First-principles data

With rev-vdW-DF2, we obtain for Ni(CO)<sub>4</sub>* → Ni(CO)<sub>3</sub>* + CO* on Al/Ni-terminated NiAl(110) a r(Ni···C) of the scissile bond in the transition structure of 1.95 angstrom, an imaginary frequency of the transition state (magnitude, rigid slab) of 103 cm-1, a net Bader charge of the adsorbate at the transition state of -1.00 e and a ZPE correction to the forward barrier of -0.03 eV.